Simulation summary

Formula & Space group & System & Functional & Remark & Result \\
\hline
Zr$_{2}$S & P6$_{3}$/mmc & - & r2SCAN+SOC & - & N(E) within ~0.4 eV of E$_{F}$ 0.475 states/eV per atom \\
TaNb$_{2}$CN$_{2}$ & P3m1 & neutral Nb antisite on the Ta site (Nb$_{Ta}$) (site 2 of 2), supercell of 48 atoms & PBEsol & - & N(E) within ~0.4 eV of E$_{F}$ 0.318 states/eV per atom \\
WSeTe & - & Ga substituting for W in a sheet, 25% Ga & r2SCAN & - & N(E) within ~0.4 eV of E$_{F}$ 0.341 states/eV per atom \\
Ti$_{2}$MnFeRh$_{2}$Al$_{2}$ & P$\bar{4}$m2 & - & HSE06 & - & N(E) within ~0.4 eV of E$_{F}$ 0.330 states/eV per atom; spin polarisation near the Fermi level 14.44 %; maximum local spin moment 3.703 Bohr magnetons \\
Sn2Pt3S2Se8 & P3m1 & neutral Se interstitial, 45-atom cell & rVV10 & - & N(E) within ~0.4 eV of E$_{F}$ 0.251 states/eV per atom \\
anti-CdI2-type Ti2O & P-3m1 & - & HSE06 & - & N(E) within ~0.4 eV of E$_{F}$ 0.262 states/eV per atom \\
Y$_{5}$Ge$_{3}$ & P6$_{3}$/mcm & - & PBEsol & - & N(E) within ~0.4 eV of E$_{F}$ 0.638 states/eV per atom \\
Lu2FeS4 & Fd-3m & Br substituting for S, 1 in 16 & HSE06 & - & N(E) within ~0.4 eV of E$_{F}$ 0.075 states/eV per atom; spin polarisation near the Fermi level -92.19 %; net spin magnetisation per cell 15 Bohr magnetons; maximum local spin moment 3.627 Bohr magnetons \\
Au2Cu3InSn6 & Cm & neutral Cu vacancy (next to 1 Au, 1 Cu and 6 Sn), 36-atom cell & HSE06 & - & N(E) within ~0.4 eV of E$_{F}$ 0.307 states/eV per atom \\
Bi2Te3-type indium sesquitelluride & - & In-site Au (Au$_{In}$), 25% Au-doped & LDA & - & N(E) within ~0.4 eV of E$_{F}$ 0.417 states/eV per atom \\
HfTa$_{4}$CN$_{3}$ & Cm & - & r2SCAN & - & N(E) within ~0.4 eV of E$_{F}$ 0.359 states/eV per atom; mixing energy relative to HfTa$_{4}$N$_{4}$ and HfTa$_{4}$C$_{4}$ in the I4/m structure 8.368 meV per atom \\
Li$_{2}$UN$_{2}$ & P$\bar{3}$m1 & - & PBEsol & - & N(E) within ~0.4 eV of E$_{F}$ 0.840 states/eV per atom; spin polarisation near the Fermi level 51.45 %; maximum local spin moment 1.268 Bohr magnetons \\
CaLaCo4 & F-43m & neutral Ca vacancy, 24-atom cell & HSE12 & doubtful: the run may have ended in a false, metastable or unconverged electronic or spin state & N(E) within ~0.4 eV of E$_{F}$ 0.334 states/eV per atom; spin polarisation near the Fermi level -3.30 %; net spin magnetisation per cell 23.33 Bohr magnetons; maximum local spin moment 2.211 Bohr magnetons \\
A15 Ti$_{3}$Au & - & - & mBEEF & - & N(E) within ~0.4 eV of E$_{F}$ 1.008 states/eV per atom \\
Sc3ZnO & Pm-3m & neutral Zn vacancy, 40-atom cell & r2SCAN+rVV10 & - & N(E) within ~0.4 eV of E$_{F}$ 0.623 states/eV per atom \\
Sn3Si4C3 & P1 & neutral Si vacancy (site 3 of 4), 30-atom cell & PBEsol & doubtful: a label or description may not fit the structure that was computed & N(E) within ~0.4 eV of E$_{F}$ 0.214 states/eV per atom \\
Nb$_{2}$Mn$_{3}$Pt & R$\bar{3}$m & - & PBEsol & - & N(E) within ~0.4 eV of E$_{F}$ 1.113 states/eV per atom \\
CaTi2O4 & Cmcm & Cd substituting for Ti, 1 in 12 & r2SCAN+SOC & - & N(E) within ~0.4 eV of E$_{F}$ 0.392 states/eV per atom \\
Ta3NbC & P-1 & neutral Ta vacancy (site 2 of 3), 30-atom cell & r2SCAN+SOC & - & N(E) within ~0.4 eV of E$_{F}$ 0.698 states/eV per atom \\
Ge$_{3}$Si & R$\bar{3}$ & Si-site Mn (Mn$_{Si}$), site fraction 1/16 & LDA & - & N(E) within ~0.4 eV of E$_{F}$ 0.180 states/eV per atom; spin polarisation near the Fermi level -0.65 %; net spin magnetisation per cell 3.701 Bohr magnetons; maximum local spin moment 3.755 Bohr magnetons \\
Y$_{8}$Ge$_{5}$Te & I$\bar{4}$ & - & HSE06 & - & N(E) within ~0.4 eV of E$_{F}$ 0.617 states/eV per atom \\
MnSnSe$_{4}$ & C2/m & neutral Se vacancy (V$_{Se}$) (next to 2 Mn and 1 Sn), supercell of 36 atoms & r2SCAN & - & N(E) within ~0.4 eV of E$_{F}$ 0.203 states/eV per atom; spin polarisation near the Fermi level 53.84 %; net spin magnetisation per cell 19.47 Bohr magnetons; maximum local spin moment 3.807 Bohr magnetons \\
Zr$_{2}$PtGa$_{3}$ & P6$_{3}$/mmc & neutral Zr vacancy (V$_{Zr}$), supercell of 36 atoms & N12 & - & N(E) within ~0.4 eV of E$_{F}$ 0.723 states/eV per atom \\
Mg$_{3}$YCu$_{8}$ & P1 & - & optB88-vdW & - & N(E) within ~0.4 eV of E$_{F}$ 0.452 states/eV per atom \\